Calculated properties

Compound  Symmetry  Case  Method  Remark  Result
RuIrNiCu  Pmm2  [100] axis strained by -1.5%, remaining dimensions unchanged  PET-OMat-S (machine-learned potential)  -  strain energy 4.053 meV per atom; σ (uniaxial, tension positive) -6.881 GPa
LiCoF4  P21/c  +2% uniaxial strain along [100], other dimensions held  MACE-MPA-0 (machine-learned potential)  not the ground state  strain energy 0.824 meV per atom; σ (uniaxial, tension positive) 1.046 GPa
MnFeNi6  P4/mmm  -2% equibiaxial strain in (001)  PET-OMat-S (machine-learned potential)  -  strain energy 6.927 meV per atom; mean in-plane stress σ_∥ (positive = tensile) -5.210 GPa
Ag2PdO2  Immm  +2.4% biaxial strain in the (001) plane  MACE-MPA-0 (machine-learned potential)  -  strain energy 7.242 meV per atom; mean in-plane stress σ_∥ (positive = tensile) 3.270 GPa
In3Al3N5P  P3m1  (0001) biaxial strain, ε_∥ = +1.5%, ε_⊥ = 0  r2SCAN  -  strain energy 5.989 meV per atom; mean in-plane stress σ_∥ (positive = tensile) 4.551 GPa
spinel germanium nitride  -  ε_[110] = +2%, uniaxial  PET-OMAD-S (machine-learned potential)  -  strain energy 4.815 meV per atom; σ (uniaxial, tension positive) 7.755 GPa
MoSSe  P-6m2  ε_[1-100] = -2.4%, uniaxial  CHGNet 0.3.0+D3(BJ) (machine-learned potential)  -  strain energy 4.105 meV per atom; σ (uniaxial, tension positive) -2.945 GPa
calcium magnesium metasilicate diopside  -  +2% equibiaxial strain in (001)  MACE-MPA-0+D3(BJ) (machine-learned potential)  -  strain energy 6.308 meV per atom; mean in-plane stress σ_∥ (positive = tensile) 4.263 GPa
TiO2 (titanium dioxide)  P3_221  -1.2% equibiaxial strain in (11-20)  PET-OMAD-S (machine-learned potential)  -  strain energy 1.447 meV per atom; mean in-plane stress σ_∥ (positive = tensile) -0.600 GPa
orthorhombic platinum silicide  -  ε_[010] = +2%, uniaxial  MACE-MPA-0 (machine-learned potential)  -  strain energy 2.596 meV per atom; σ (uniaxial, tension positive) 2.689 GPa
MnTe (manganese telluride)  P6_3/mmc  (11-20) biaxial strain, ε_∥ = +1.5%, ε_⊥ = 0  MACE-MPA-0 (machine-learned potential)  -  strain energy 2.543 meV per atom; mean in-plane stress σ_∥ (positive = tensile) 1.130 GPa
Se (selenium)  Pm-3m  +1.2% equibiaxial strain in (001)  PBEsol  doubtful  strain energy 3.811 meV per atom